Q: What does r2SCAN+rVV10 give for Pca2₁ Hf0.75Zr0.25O2 with 3.12% Sr on cation sites, compensated by vacancies on 1.56% of O sites (unstressed, a single quasi-random Hf23Zr8SrO63 supercell, uniform P reversal in which polar and spacer layers trade places) (remark: not checked against measurements)?
A: The relative energy of the reversed state (initial state = 0, dopants not redistributed) is 21.8 meV per formula unit and the ferroelectric polarization Ps along c, half of the total reversal 2P_s is 49.0 μC/cm2.

Q: What does r²SCAN give for polar orthorhombic (Pca21) ZrO2 with Al on 6.25% of the cation sites and Ta on 6.25% of the cation sites ((001) film at 0% biaxial strain, one quasi-random Zr28Al2Ta2O64 cell, uniform polarization reversal through the tetragonal structure) (remark: not checked against measurements)?
A: The relative energy of the reversed state (initial state = 0, dopants not redistributed) is 2.6 meV per formula unit and the ferroelectric polarization Ps along c, half of the total reversal 2P_s is 43.9 μC/cm2.